Computed values

According to SevenNet-l3i5 (machine-learned potential), Ta₂Ti₃C₄ [C2/m] has a lowest q = 0 optical phonon frequency ν_opt (minus sign if imaginary) of 113.7 cm⁻¹. At the PET-OMat-S (machine-learned potential) level, IrGeP [Pmn21] shows a lowest q = 0 optical phonon frequency ν_opt (minus sign if imaginary) of 109.1 cm⁻¹. At the DFT (PBEsol) level, Ni₃Fe₂Mn₅ [Cmmm] shows a lowest q = 0 optical phonon frequency ν_opt (minus sign if imaginary) of 83.79 cm⁻¹. According to PET-OMat-S (machine-learned potential), NiPtFe₂ [I4̄m2] has a lowest q = 0 optical phonon frequency ν_opt (minus sign if imaginary) of 148.6 cm⁻¹. At the PET-OMat-S (machine-learned potential) level, Mn₆Nb₇ [R3̄m] shows a lowest q = 0 optical phonon frequency ν_opt (minus sign if imaginary) of 70.76 cm⁻¹. At the DFT (PBEsol) level, Al₂PdFe [P4/mmm] shows a lowest q = 0 optical phonon frequency ν_opt (minus sign if imaginary) of 148.0 cm⁻¹. According to DFT (PBEsol), ordered InTe₀.₄Se₀.₄S₀.₂ [R3m] has a lowest q = 0 optical phonon frequency ν_opt (minus sign if imaginary) of 35.01 cm⁻¹. At the Stillinger-Weber (force field) level, Zn₃STe₂ [Imm2] shows a lowest q = 0 optical phonon frequency ν_opt (minus sign if imaginary) of 80.85 cm⁻¹. At the DFT (PBEsol) level, Cr₃Mo₄ [I4/mmm] shows a lowest q = 0 optical phonon frequency ν_opt (minus sign if imaginary) of 86.06 cm⁻¹. At the DFT (PBEsol) level, Al₃Cu₂NiY₃ [P6̄2m] shows a lowest q = 0 optical phonon frequency ν_opt (minus sign if imaginary) of 116.3 cm⁻¹. According to MACE-MPA-0 (machine-learned potential), CuRuMo₂ [P4mm] has a lowest q = 0 optical phonon frequency ν_opt (minus sign if imaginary) of 19.52 cm⁻¹. At the SevenNet-l3i5 (machine-learned potential) level, Ti₃SiO [Cmcm] shows a lowest q = 0 optical phonon frequency ν_opt (minus sign if imaginary) of 119.4 cm⁻¹. According to SevenNet-0 (machine-learned potential), NiO₂F [C222₁] has a lowest q = 0 optical phonon frequency ν_opt (minus sign if imaginary) of -70.42 cm⁻¹. At the DFT (PBEsol) level, CuPd₂Sc [I4/mmm] shows a lowest q = 0 optical phonon frequency ν_opt (minus sign if imaginary) of 126.5 cm⁻¹. According to MACE-MPA-0 (machine-learned potential), VZr₂C [P6₃/mmc] has a lowest q = 0 optical phonon frequency ν_opt (minus sign if imaginary) of -56.15 cm⁻¹. At the SevenNet-l3i5 (machine-learned potential) level, La₄Mg₅Ca [P4/mmm] shows a lowest q = 0 optical phonon frequency ν_opt (minus sign if imaginary) of 31.94 cm⁻¹.